Simulation summary

| Formula | Symmetry | Case | Theory | Remark | Lowest optical phonon at the zone centre (negative if imaginary) [cm⁻¹] |
|---|---|---|---|---|---|
| In6GaAs2Sb5 | #160 | - | MACE-MPA-0 (machine-learned potential) | - | 19.98 |
| AgAu4Sn | F-43m | - | SevenNet-l3i5 (machine-learned potential) | - | -39.76 |
| Co3Cu3Sb2 | Amm2 | - | PET-OMat-S (machine-learned potential) | - | 78.90 |
| Ni2Si (dinickel silicide) | #225 | - | LDA | - | 260.4 |
| UBC | Cmcm | +2.4% biaxial strain in the (001) plane | PET-OMat-S (machine-learned potential) | - | 114.0 |
| Ni5Pt3 | I-4m2 | - | EAM (force field) | - | 89.44 |
| ZnSc2GeO6 | #164 | - | SevenNet-l3i5+D3(BJ) (machine-learned potential) | - | 47.79 |
| hexagonal hafnium diboride | - | - | CHGNet 0.3.0 (machine-learned potential) | - | 231.7 |
| Lu3RuGa2Zn3 | P-62m | - | PET-OMat-S (machine-learned potential) | - | 73.50 |
| Zr6FeCd5 | #71 | - | SevenNet-l3i5 (machine-learned potential) | - | -38.31 |
| Ca2Pt4AgSb3 | #115 | - | PBEsol | - | -50.41 |
| Pd5Au | #123 | - | EAM (force field) | - | 56.23 |
| C5H4N2O3S2 | #2 | 1 GPa | r²SCAN+D3(BJ) | - | 69.64 |
| IrPtNiSi3 | Pmm2 | - | PET-OMat-S (machine-learned potential) | - | 16.08 |
| SrLaRu2Pb2 | #99 | - | PET-OMAD-S (machine-learned potential) | - | 50.79 |
| Pb2NiO3F | #129 | - | PBEsol | doubtful | -60.78 |